| Compound | Case | Theory | Remark | Charge state at the electrode's Fermi level [e] |
|---|---|---|---|---|
| N on the O site of an amorphous HfO2 film stacked between Pt(111) electrodes | distance to the outermost electrode plane 8.9 Å, interface 1, in am-HfO2, coordination 4 Hf, sheet density 9.9×10¹³ cm⁻² | HSE06 | one site in one model; the charge is unsure; includes a false magnetism of the electrode | -1 |